Calculated properties

DFT (PBEsol) run on Ti3MoRu2 in P4/mmm, Fe substituting for Ru, 1 in 8 finished: substitution energy E_sub = 0.76 eV
r2SCAN meta-GGA run on Ta4CN in C2/m, no. 12, neutral missing Ta atom (next to 2 C and 1 N), 36-atom supercell, elemental reference states finished: E_f = 3.60 eV
r2SCAN meta-GGA run on Ti2MoNi in Fm-3m, no. 225 finished: cell parameter a = 6.132 angstrom, theoretical density = 7.211 g/cm3, mean nearest-neighbor separation = 2.655 angstrom, avg. distance from Ni to its 8 NNs = 2.655 angstrom
HSE12s run on HfAs in Cmcm, no. 63, (001) surface plane, 10.9 Å thick film finished: electron work function = 3.00 eV
HSE06 hybrid DFT run on Pd6SiSb2 in P-62m, no. 189, (10-10) surface plane, 6.0 Å thick film finished: electron work function = 4.81 eV
MS-B86bl run on CaC6 in R-3m, no. 166 finished: DOS within ~0.4 eV of EF = 0.189 states/eV per atom
r2SCAN+D3(BJ)-ATM+SOC run on LaIrZn in P-6m2, no. 187, (11-20) surface plane, 10.8 Å thick film finished: calculated electronic band gap = 0.00 eV
HSE06 hybrid DFT run on SrMg2Zn9 in C2/m, no. 12, neutral missing Zn atom (site 2 of 3), 36-atom supercell finished: DOS within ~0.4 eV of EF = 0.257 states/eV per atom
DFT (PBEsol) run on Sc2Pt3IrGe4 in C222 finished: DOS within ~0.4 eV of EF = 0.452 states/eV per atom
r2SCAN meta-GGA run on Sr4Sn4O11 in Pm, Pb substituting for Sn (5-fold site), 12.5% Pb finished: calculated max. energy gap near EF = 1.067 eV, calculated energy gap between occupied and unoccupied states = 1.067 eV
r2SCAN+SOC run on La2PtPdP2 in P-6m2, Se substituting for P (next to 3 Pd), 1 in 8 (remark: doubtful: it includes the strain energy of another functional's geometry) finished: substitution energy E_sub = -0.12 eV
DFT-LDA run on 4H-BaRuO3 in P63/mmc finished: DOS within ~0.4 eV of EF = 0.616 states/eV per atom
mBEEF run on Al6C3N2 in R-3m, F substituting for C (6-fold site), 1 in 12 (remark: doubtful: it includes the strain energy of another functional's geometry) finished: substitution energy E_sub = 0.01 eV
r2SCAN meta-GGA run on TaMoAs4 in P2/m finished: formation energy from the elements = -0.39 eV/atom
HSE06 hybrid DFT run on IrRhNi2Al4, (11-20) film, about 8 Å thick ({110} on the underlying cubic axes), with Ag for the outermost Al finished: DOS within ~0.2 eV of EF = 0.315 states/eV per atom
r2SCAN meta-GGA run on In in P6_3/m, no. 176, substitutional Pb impurity (8-fold site), substituted fraction x = 1/24 finished: mean dopant–neighbour distance over the 8 closest atoms = 3.263 angstrom